Calculated properties

formula, system, functional, remark, result
reaction Ru(Me-amd)(CO)2* → Ru(CO)2* + Me-amd* on Ru(0001), "Me-amd: N,N'-dimethylacetamidinate", harmonic transition-state theory on RPBE//rev-vdW-DF2, DFT didn't follow the whole path, "base-10 logarithm of the forward reaction rate constant in s⁻¹ at 200 °C 5.4; base-10 logarithm of the forward reaction rate constant in s⁻¹ at 300 °C 7.0; base-10 logarithm of the forward reaction rate constant in s⁻¹ at 400 °C 8.1; log10 of the reverse rate constant in s⁻¹ at 300 °C, per site at unit coverages 4.9"
"Si(110), with one H on each top Si atom", "reaction Si-H* + MoO2Cl2 → Si-MoO2Cl* + HCl, 1.25 nm² cell, gas at 10 Pa", transition-state theory on rev-vdW-DF2//r2SCAN+rVV10, "this method missed its lab check on sticking probabilities; a higher saddle may lie on the way; a spin crossing wasn't calculated; from a constrained structure, not a true saddle; the product isn't quite the equation's; with estimated vibrations", "log10 of the net rate per site in s⁻¹ at 150 °C, for this reaction in the absence of competing ones -8.8; log10 of the net rate per site in s⁻¹ at 250 °C, for this reaction in the absence of competing ones -7.2; log10 of the net rate per site in s⁻¹ at 350 °C, for this reaction in the absence of competing ones -6.1; log10 of the net rate per site in s⁻¹ at 450 °C, for this reaction in the absence of competing ones -5.3"
Mg_i in amorphous Si3N4, "total charge 0, sample mean over the set of cells", r2SCAN, not checked against measurements; a learned potential made the glass; the guest binds to a flaw of the glass in some cells, diffusion barrier for 10 Å of travel starting at the global-minimum site 3.77 eV
amorphous 2:1:3 indium-gallium-zinc oxide, "In atom (neighbours O at 2.07, 2.10, 2.15 and 2.25 Å; nearest metal Zn at 2.95 Å; 1.9 Å from the defect) with the most spin in its sphere at an O vacancy (charge +1; the missing O was bonded to 2 In, 1 Ga and 1 Zn; nearest metals In at 1.9 Å, Zn at 2.2 Å, Ga at 2.3 Å, In at 2.8 Å and Zn at 3.7 Å)", r2SCAN, a learned potential made the glass; this form is never the stable one in HSE06, s-channel spin population in the atom's projector augmented-wave sphere 0.085 electrons; spin-up minus spin-down p occupancy of the atom's PAW sphere 0.079 electrons; d-projected spin population within the atomic PAW sphere 0.006 electrons
Ruddlesden–Popper (RP) compound Ca3Ti2O7, "(001) film at -2% biaxial strain, space group Cmc21, the ideal Ruddlesden-Popper cell's axes a ≤ b", r2SCAN+rVV10, "not checked against measurements; the cell is polar, so this may be a frozen ferroelectric's response", point-charge polarization with formal ionic charges 5.2 μC/cm²
"Sn_Si in CsCl-type RuSi(110) (Ru/Si termination, site depth 4.2 Å)", -, rev-vdW-DF2, this method missed its lab check on pure metals, formation energy of substitutional Sn on the Si site (relative to bulk solid α-Sn and Si) 2.17 eV
reactant complex of the gas-phase reaction HN(CH3)2 + Si(O)(OSiH3)2 → Si(OH)(OSiH3)2(N(CH3)2), "singlet; second reactant: a molecular model of a silanone, which is an Si=O; surface modeled: silica", r2SCAN-D4//ωB97X-D3(BJ), not checked against measurements, H − H(separated reactants) at 298 K -170.6 kJ/mol
oxygen vacancy (V_O) in amorphous indium gallium zinc oxide with In:Ga:Zn = 1:2:1, "171-atom supercell, sample 4, EF at the CBM, referenced to ½O2", HISS, a learned potential made the glass; not checked against measurements; corrected for the glass's own relaxation, "E_form,min + E_mig (long-range), charge +2 4.91 eV"